Ir₃Zn₂ (#166), Ga_Zn center, 1 of 14 replaced; DFT-LDA; DOS within ~0.4 eV of EF: 0.689 states/eV per atom
Ti₅P₃ (#193), Hᵢ⁰ center, 32-site supercell; HSE06 hybrid DFT; DOS within ~0.4 eV of EF: 0.609 states/eV per atom
HfZr₄Se₇Te₃ (#156), V_Se⁰ center (site 2 of 7), 45-site supercell; rVV10; DOS within ~0.4 eV of EF: 0.372 states/eV per atom
Zr₂PdNi₃Al₂ (#156), V_Zr⁰ center (next to 6 Al, 7 Ni and 1 Pd), 32-site supercell; DFT-LDA; DOS within ~0.4 eV of EF: 0.634 states/eV per atom
W₃Ge (#223), V_W⁰ center, 32-site supercell; HSE12s; DOS within ~0.4 eV of EF: 0.378 states/eV per atom
LiRhGa₂ (#225), Ir_Rh center, 1 of 8 replaced; HISS; DOS within ~0.4 eV of EF: 0.287 states/eV per atom
Zr₅Ge₃O (#162), Pb_Zr center (8-fold site), 1 of 30 replaced; MS1; DOS within ~0.4 eV of EF: 0.460 states/eV per atom
Ni₂Ge (dinickel germanide) (#194), Ga_Ge center, 1 of 12 replaced; HSE06 hybrid DFT; DOS within ~0.4 eV of EF: 0.394 states/eV per atom
Hf₅Ti₃C₈ (#8), Cl_C center (site 4 of 8), 1 of 24 replaced; r²SCAN-L; DOS within ~0.4 eV of EF: 0.170 states/eV per atom
SrPt₃Ga₄ (#123), Ni_Pt center (5-fold site), 16.7% Ni doping; BEEF-vdW; DOS within ~0.4 eV of EF: 0.484 states/eV per atom
Cd₂HgMg₂S₄Se (#44); r2SCAN meta-GGA; DOS within ~0.4 eV of EF: 0.123 states/eV per atom
La₂Y₂SnGeO (#63); r2SCAN meta-GGA; DOS within ~0.4 eV of EF: 0.758 states/eV per atom; energy relative to the composition-weighted average of La₂Y₂Sn₂O and La₂Y₂Ge₂O in their I4/mmm forms: 12.37 meV/atom
MoPt₂Ge₃ (#26); HSE06 hybrid DFT; DOS within ~0.4 eV of EF: 0.181 states/eV per atom
Mg5Rh2Pt (Pbam); DFT (PBEsol); DOS within ~0.4 eV of EF: 0.401 states/eV per atom
Ta₃NbV₆Si₆ (#38); DFT-LDA; DOS within ~0.4 eV of EF: 0.691 states/eV per atom
RhPt₂Ni₅ (#139); DFT-LDA; DOS within ~0.4 eV of EF: 1.741 states/eV per atom; spin polarization near the Fermi level: -26.00 %; largest on-site spin moment: 0.732 μ_B
TaNbMo₂S₈ (#25); rVV10; DOS within ~0.4 eV of EF: 0.372 states/eV per atom
Co3Si (I4/mcm), Ga substituting for Si, 1 in 8; HISS (remark: doubtful: the cells may be in different spin or electronic states, so their differences needn't come from the stated change); DOS within ~0.4 eV of EF: 0.154 states/eV per atom; spin polarization near the Fermi level: 34.86 %; total spin moment per cell: 38.39 μ_B; largest on-site spin moment: 1.781 μ_B
TaWS₃Se (#8); r²SCAN+D3(BJ); DOS within ~0.4 eV of EF: 0.447 states/eV per atom
Tl3CdSb (P21/m); rMS-RPBEl; DOS within ~0.4 eV of EF: 0.418 states/eV per atom
AgCu₈In₃ (#8); r²SCAN+D4; DOS within ~0.4 eV of EF: 0.355 states/eV per atom
Si₃C (#164), As_Si center (next to 1 C), 4.17% As doping; DFT (PBEsol); DOS within ~0.4 eV of EF: 0.234 states/eV per atom
MnRu₂RhGa₂ (#12); HSE12s (remark: not the ground state); DOS within ~0.4 eV of EF: 0.333 states/eV per atom; spin polarization near the Fermi level: 28.11 %; largest on-site spin moment: 4.250 μ_B
Ag3CuAl2 (P3m1); HSE12s; DOS within ~0.4 eV of EF: 0.249 states/eV per atom
Ni3InSnSe2 (R-3m), P substituting for Se, 1 in 8; DFT (PBEsol); DOS within ~0.4 eV of EF: 0.503 states/eV per atom
Mg₃Zr₂ (#166), Ti_Zr center, 1 of 14 replaced; HISS; DOS within ~0.4 eV of EF: 0.489 states/eV per atom
Zr10Ga3Bi3 (P-62m); r2SCAN meta-GGA; DOS within ~0.4 eV of EF: 0.588 states/eV per atom
Hf3Zr3NbN7 (Cm), Cl substituting for N (site 5 of 7), 1 in 21; DFT-LDA; DOS within ~0.4 eV of EF: 0.344 states/eV per atom
TaW₂MoGe₈ (#6), V_Ge⁰ center (site 2 of 8), 24-site supercell; DFT (PBEsol); DOS within ~0.4 eV of EF: 0.390 states/eV per atom
Ga₁₆TaTe₁₅ (#156); SCAN+rVV10; DOS within ~0.4 eV of EF: 0.161 states/eV per atom
Y₂PTe (#166), V_Te⁰ center, 28-site supercell; r²SCAN+SOC; DOS within ~0.4 eV of EF: 0.387 states/eV per atom
Zr₄GeSi (#124); HSE06 hybrid DFT; DOS within ~0.4 eV of EF: 0.392 states/eV per atom